## HgCd (P4/mmm, No. 123)
DFT-r2SCAN results
magnetic moment: 0.0 μB/atom

## NaCaNbS4 (Pnma, No. 62)
DFT-r2SCAN results
magnetic moment: 0.0 μB/atom

## CaSnS2 (Pm)
r2SCAN+rVV10 results
magnetic moment: 0.0 μB/atom

## Mg2In3Sb4Cl (I-4m2)
DFT-HSE06 results
magnetic moment: 0.0 μB/atom

## Na2TeI2Cl4 (Pnnm)
r2SCAN+rVV10 results
magnetic moment: 0.0 μB/atom

## Ba5Sn3 (I4/mcm, No. 140)
DFT-r2SCAN results
magnetic moment: 0.0 μB/atom

## VMnGe (F-43m, No. 216)
DFT-r2SCAN results
magnetic moment: 0.5 μB/atom

## NdScNiAs2 (P63mc)
DFT-r2SCAN results
remark: 4f moments left out
magnetic moment: 0.0 μB/atom

## PdZr3S6 (P31m, No. 157)
DFT-r2SCAN results
magnetic moment: 0.0 μB/atom

## Rh3Sn2Ge (P-62m, No. 189)
DFT-r2SCAN results
magnetic moment: 0.0 μB/atom

## BaLa2PtO5 (P4/mbm, No. 127)
DFT-r2SCAN results
magnetic moment: 0.0 μB/atom

## Ti3SnC (Pm-3m)
r2SCAN+rVV10 results
magnetic moment: 0.0 μB/atom

## Sm2CoAlO6 (P21/c)
r2SCAN+U results
remark: 4f moments left out
magnetic moment: 0.0 μB/atom

## Rb2(NO2)Cl (Cm, No. 8)
HSE06+D3 results
magnetic moment: 0.0 μB/atom

## BeTe (F-43m)
r2SCAN+rVV10 results
magnetic moment: 0.0 μB/atom

## niobium diboride (P63/mmc, No. 194)
DFT-r2SCAN results
remark: the magnetic order is undecided
magnetic moment: 0.2 μB/atom

## Ba4PtCd3 (Im-3m)
r2SCAN+rVV10 results
magnetic moment: 0.0 μB/atom

## CuIn2Se3I (P1, No. 1)
r2SCAN+rVV10 results
magnetic moment: 0.0 μB/atom

## Cs2AlBS4 (Fddd)
r2SCAN+rVV10 results
magnetic moment: 0.0 μB/atom

## LiRaCl3 (P4/mbm, No. 127)
DFT-HSE06 results
magnetic moment: 0.0 μB/atom

## Mg2Ir3Al2 (I4/mmm, No. 139)
DFT-r2SCAN results
magnetic moment: 0.0 μB/atom

## Fe2GaAl (I4/mmm)
DFT-r2SCAN results
magnetic moment: 0.0 μB/atom

## Li2AgAlB4 (R-3m, No. 166)
r2SCAN+rVV10 results
magnetic moment: 0.0 μB/atom

## MgIrH3 (P-3m1, No. 164)
DFT-r2SCAN results
magnetic moment: 0.0 μB/atom